formula	case	method	remark	log10 of the equilibrium fractional coverage by the intact molecule, ignoring reactions (250 °C)
amorphous SiO2 with 4.1 OH per nm²	tricarbonyl(trimethylenemethane)ruthenium adsorbed on a full inhibitor layer of benzoic acid (bound by PhCOOH + OH* → C7H5O2* + H2O; 3.4 per nm²), 1.45 nm² cell, gas at 10 Pa	transition-state theory on rev-vdW-DF2//r2SCAN+rVV10	not checked against measurements; one patch of a glass that a learned potential made; the slab has a lower form; with estimated vibrations	-9.7